Crystal & Symmetry & Method & ν of the strongest IR band [cm^-1] & I_IR of the strongest band [km/mol] & Total integrated IR intensity [km/mol] & Frequency of the highest polar LO mode [cm^-1] \\
\hline
K2Na2Gd4Nb2O13 & C2/c & r2SCAN and HSE06 & 385 & 1427 & 15757 & 849 \\
Nd2(C3H2O6)3·6H2O & R32 & r2SCAN+rVV10 and r2SCAN & 2979 & 7969 & 62149 & 3609 \\
La2InRhO6 & P2_1/c & r2SCAN & 401 & 1101 & 8056 & 627 \\
brownmillerite Sr2Fe2O5 & Pbcm & r2SCAN+U and HSE06 & 303 & 808 & 7737 & 715 \\
rubidium permanganate & Pnma & r2SCAN & 964 & 460 & 1422 & 1027 \\
Cd(C2H6OS)2(SCN)2 & P-1 & r2SCAN+rVV10 and r2SCAN & 2133 & 2134 & 4226 & 3153 \\
holmium niobate & C2/c & r2SCAN & 586 & 1519 & 6417 & 845 \\
CaMgGe2O6 & C2/c & r2SCAN & 779 & 851 & 5885 & 886 \\